Crystal  Symmetry  Case  Theory  Remark  Result  experimental value
W2MoVTe8  P3m1  +0.75% biaxial strain in the (0001) plane  r2SCAN+rVV10  -  largest spin moment on one atom 1.235 μB; energy relative to the unstrained cell 1.299 meV/atom; mean in-plane stress, positive in tension 1.073 GPa  -
Hf2MnFe3  No. 166  -  PET-OMat-S (machine-learned potential)  without LO-TO splitting  highest zone-center phonon frequency 335 cm⁻¹  -
Bi2Se  No. 164  -  GFN1-xTB (tight binding)  -  volume 28.8 Å³ per atom  -
SnGeSe2  No. 166  -  r²SCAN  -  lattice constant a 4.107 Å; lattice constant c 40.47 Å; density 5.888 g/cm³; mean distance to the nearest neighbour 2.893 Å; shortest distance from Sn to its first shell of neighbours 2.976 Å; longest distance from Sn to its first shell of neighbours 2.982 Å  -
Cu2CdS4  No. 88  -  GGA-PBEsol  -  volume 17.6 Å³ per atom  -
In2Ga3P5  No. 44  -  DD-RSH-CAM  -  computed band gap 1.94 eV  Ga0.6In0.4P (alloy, F-43m): optical gap = 1.85 eV (continuous film 3-3.5 nm thick on GaP(111), made by In ion implantation and annealing, optical absorption edge extrapolation)
Hg2Cd3Se3Te2  No. 8  -  HSE  -  computed smallest direct gap 0.652 eV  -
MgPdAu6  No. 139  -0.8% biaxial strain in the (001) plane  r²SCAN  -  volume 17.0 Å³ per atom  -